First-principles data

Crystal; Space group; Theory; Permittivity at 633 nm (ε1); Permittivity at 633 nm (ε2)
monoclinic Hf₂Ni₇; C2/m, #12; r2SCAN meta-GGA; -6.8; 25
tetragonal Sc₅BSe₄; I4/m, #87; r2SCAN meta-GGA; 5.0; 7.7